r2SCAN+rVV10 gives the band of the skeletal bend at CH bonded to two C and Ru (mixed with the bend of CH bonded to two C and Ru; skeletal bend at Ru bonded to five C and two O; the higher in wavenumber of 2 such; one mode per cell) at the reacting site before the step O-Ru(C5H5)* + H2O + H2O → O-Ru(OH)* + CpH + H2O (earlier: RuCp2 binds at O-H and loses Cp as CpH) on SiO₂(101) (α-cristobalite, 4.9 single silanols/nm²) (1.6 nm² cell) a proportion of the band due to the named motion of 50 %.